DFT results

crystal & space group & case & method & remark & result \\
\hline
CeN & Fm-3m & (110) surface, ending in half a plane of CeN over CeN & DFT (r2SCAN) & - & surface energy 1.32 J/m² \\
CsMoO₂(NO₃)₃ (10-1) & No. 5 & terminated by 2 O, with O (out of ON), ON, N (out of ON) and O beneath, from the bulk band edges & hybrid DFT (HSE06) & - & electron affinity 4.98 eV \\
YFe4Al8 & I4/mmm & (110) surface, ending in 2 Fe over 2 Al and, on the other side, ending in 2 Al over 2 Al and YFe2 & DFT (r2SCAN) & - & mean surface energy 1.98 J/m²; mean tensile surface stress averaged over directions 0.8 N/m \\
In₂TeSe₂ & No. 12 & - & hybrid DFT (HSE06) & - & theoretical layer band gap 1.10 eV \\
SbAsTeSe₂ & No. 160 & Se vacancy, Wyck. 3a, frac. coords. 0 0 0.39 & DD-RSH-CAM & further charges may be stable & transition level above valence band (+2/+1) 0.33 eV; transition level below conduction band (+2/+1) 0.00 eV; transition level above valence band (+1/0) 0.33 eV; transition level below conduction band (+1/0) 0.00 eV \\
MgHf₂O₅ & No. 63 & Mg-on-Hf antisite defect & r²SCAN with HSE06 band edges & further charges may be stable & unpaired electrons (charge 0) 0.00; unpaired electrons (charge -1) 1; unpaired electrons (charge -2) 0.00 \\
Ti₅NbO₁₂ & No. 12 & - & r²SCAN+U & - & formation energy -3.22 eV per atom \\
Gd3Zn11 & Immm & (011) surface, ending in Zn over Zn and Zn and, on the other side, ending in Zn over Zn and GdZn & DFT (r2SCAN) & - & mean surface energy 1.23 J/m²; mean tensile surface stress averaged over directions 0.5 N/m \\